Computed values

r²SCAN, from the optical spectrum run on trigonal Al2La3I4 [P3m1] finished: plasma energy of the free electrons = 1.65 eV